DFT results

Calculations on MgCd$_6$Se$_3$Te$_4$ (space group R3m) with LDA yield a calculated gap between filled and empty levels of 0.114 eV and a calculated widest gap near the Fermi level of 0.204 eV.
With HSE06, we obtain for hafnium substituting for uranium in hexagonal U$_3$O$_8$ (with 16.7% hafnium) a calculated gap between filled and empty levels of 2.793 eV, a net spin moment of the cell of 2 μB and a largest spin moment on one atom of 0.836 μB.
Calculations on a neutral rhodium antisite on the aluminum site in scandium rhodium aluminum boride (Sc$_2$Rh$_5$AlB$_2$) (space group P4/mbm) (40-atom simulation cell) with HSE06 yield a calculated gap between filled and empty levels of 0.000 eV.
With HSE06, we obtain for Bi substituting for Te (site 3 of 3) in a sheet of Sb4STe5 (1 in 10) a calculated gap between filled and empty levels of 0.000 eV.
Calculations on the neutral tin vacancy (site 2 of 2) in Au-Hf-Zr-Sn compound Au$_4$Hf$_2$ZrSn$_4$ (space group I$\bar{4}$2m) (33-atom simulation cell) with DD-PBE0 yield a calculated gap between filled and empty levels of 0.107 eV.
With PBEsol, we obtain for Cr substituting for In in wurtzite InN (space group P63mc) (1 in 24) (remark: doubtful: the moment doesn't fit the electron count, so bands are partly filled on this k-mesh) a calculated gap between filled and empty levels of 0.000 eV.
With LDA, we obtain for tungsten molybdenum oxide (WMoO$_4$) (space group P$\bar{6}$m2) (with +2% equibiaxial strain applied parallel to (0001)) a calculated gap between filled and empty levels of 0.024 eV.
Calculations on phosphorus substituting for oxygen (site 1 of 3) in aluminum oxide (Al$_2$O$_3$) (space group P2$_1$/c) (with 4.17% phosphorus) with GW (G₀W₀@HSE06) yield a calculated gap between filled and empty levels of 2.286 eV.
Calculations on copper substituting for magnesium in MgAlNO (space group Pca2$_1$) (sublattice concentration 1/8) with r²SCAN+rVV10 yield a calculated gap between filled and empty levels of 0.696 eV.
With HSE06, we obtain for the neutral silicon vacancy (site 3 of 4) in Ge$_2$Si (space group Pmm2) (48-atom simulation cell) a calculated gap between filled and empty levels of 0.000 eV.
With r²SCAN-L, we obtain for cadmium substituting for indium (site 3 of 3) in In$_6$NPAs$_4$ (space group C2) (sublattice concentration 1/24) a calculated gap between filled and empty levels of 0.000 eV.
With HSE06, we obtain for a neutral In vacancy (site 2 of 3) in In3Ga4AsSb6 (space group P1) (28-atom cell) a calculated gap between filled and empty levels of 0.000 eV.